At the TM level, BaSrNb2O6 (Fm-3m) (at 5 gigapascals) shows a volume of 13.2 Å³/atom.
At the DFT-PBEsol level, Ir2CuZn (P4mm) (-1.5% uniaxial strain along [100]) (remark: without LO-TO splitting) shows a highest zone-center phonon frequency of 229 cm-1.
At the DFT (r2SCAN) level, Rb2GeF6 (Fm-3m) (on the lattice of Cs2GeF6) shows a computed band gap of 6.90 eV.
At the DFT-PBEsol level, Zr3N2 (R-3m) shows a formation energy of -1.58 eV/atom.
At the DFT-PBEsol level, SrScF5 (P-1) (using the SrAuF5 cell parameters) (remark: without LO-TO splitting) shows a highest zone-center phonon frequency of 547 cm-1.
According to DFT (LDA), gray antimony (Sb) (under biaxial strain of -0.5% in the (11-20) plane) has a lowest optical phonon at the zone centre (negative if imaginary) of 98.36 cm⁻¹.
According to vdW-DF, Sn3STe5 (P3m1) has a volume of 33.0 Å³/atom.
According to MACE-MPA-0 (machine-learned potential), LaZnSi3 (I-4m2) has an elastic constant C44 of 24.17 GPa, a Poisson's ratio (Hill average) of 0.379, a longitudinal speed of sound in a polycrystal of 4.525 km/s, a transverse speed of sound in a polycrystal of 1.999 km/s and an elastic Debye temperature of 251.3 K.
According to EV93, AgCr2BiBr8 (I422) (remark: not the ground state) has a mean electron effective mass of 3.06 m_e.
According to PET-OMat-S (machine-learned potential), RbNaTl2Si2 (P4mm) has a volume of 31.2 Å³/atom.
At the DFT (r2SCAN) level, Nb3Co2Ga3 (P-62m) shows a net magnetic moment of 0.27 μB/atom.
At the DFT (LDA) level, SrO2 (Cmcm) (uniaxial strain ε = -3% along [100]) shows an energy relative to the unstrained cell of 0.630 meV/atom and a uniaxial stress, positive in tension of -0.357 GPa.
According to hybrid DFT (HSE06), AgZn2AlO4 (I-42m) has a mean electron effective mass of 0.30 m_e.
At the DFT (LDA) level, defect chalcopyrite CoGa2S4 shows a net magnetic moment of 0.43 μB/atom.
As measured, Zr3Sn (A15, Pm-3n) has a band gap of 0 eV (a metal, no gap). According to HSEsol, Zr3Sn (P6_3/mmc) has a computed band gap of 0.00 eV.
At the DFT (r2SCAN) level, BAl3AsSb3 (R3m) shows a lowest optical phonon at the zone centre (negative if imaginary) of 48.16 cm⁻¹.